DFT results

rhombohedral Y4Hf5N10 (space group #166)
functional: DFT (PBEsol)
volume: 13.3 Å³ per atom

Y2HfS5 (space group C2/m), neutral Hf vacancy, Hf-rich
functional: r2SCAN meta-GGA
formation energy: 7.54 eV

Ta7Ni18Pd3 (space group Pmmn)
functional: r2SCAN meta-GGA
shear modulus: 100 GPa
Young's modulus: 264 GPa

triclinic RbNa7(C2O4)4 (space group #1)
functional: r2SCAN+rVV10
calculated least direct gap: 3.65 eV